First-principles data

Task: estimate the SCAN+rVV10 result for AgCuBi in I4/mmm, No. 139 (ε_[100] = -2.4%, uniaxial).
Answer: V/N 19.4 Å³ per atom

Q: What does rSCAN give for Ba3Sc2HfO9 in P-3m1, No. 164 (+0.5% equibiaxial strain in (0001))?
A: The electronic DOS in a window of about ±0.4 eV centered on the Fermi energy is 0.803 states/eV per atom.